Computed values

Q: What does r2SCAN+rVV10 give for the etch step *CuCl + *Cl → CuCl2(g) (the Cu is an adatom, and takes Cl from the terrace) on (111) surface of copper carrying 1.1 Cl per nm² on the terrace (0.88 nm² surface cell) (remark: not checked against measurements; a higher saddle may lie on the way; the open-shell product is less sure; the saddle may be that of another motion)?
A: The Ea,overall (largest rise from any state to a later one, incl. desorption) is 3.40 eV.

Q: What does r2SCAN+rVV10 give for the etch step *Hf + *OH + HF(g) + NH3(g) → *Hf-F + H2O(g) + NH3(g) (HF turning OH into H2O, with NH3 as the proton's relay) on hydroxylated monoclinic HfO2(-111), with 2.3 terminal OH, 2.3 bridging OH and 2.3 H2O per nm² (1.31 nm² cell) (remark: not checked against measurements; a better way to the gas may need less; a higher saddle may lie on the way; the saddle covers only a later part of the step)?
A: The Ea,overall (largest rise from any state to a later one, incl. desorption) is 1.94 eV.